With r2SCAN+rVV10, we obtain for Pca21 CoAsS(010) on Pm-3m SrTiO3(100) a work of separation (WoS) of 0.809 J/m2, a shortest interfacial contact distance of 2.63 Å and an interface dipole of -0.495 eV.